First-principles data

crystal & symmetry & case & functional & closest ruthenium–selenium distance, charge state -1 [Å] & Δr(Ru) from the lattice site, q = -1 [Å] \\
\hline
ordered Mg$_{0.125}$Zn$_{0.875}$Se & F$\bar{4}$3m, #216 & $\mathrm{Ru_{Zn}}$ center, ordered-alloy cell, site 4b, Se coordination number 4, mean interatomic distance to these Se atoms 2.47 Å & HSE06 & 2.52 & 0.01 \\